Computed values

According to DFT-PBEsol, AuIn (Cm) has a shortest distance from Au to another atom of 2.789 Å.